Computed values

Calculations on S randomly substituted for Al in ScAl3 in Pm-3m (2.9 defects per 100 lattice sites, i.e. 4% of the Al sublattice) with DFT (PBEsol) yield a density of states at the Fermi level of 0.36 states/(eV atom).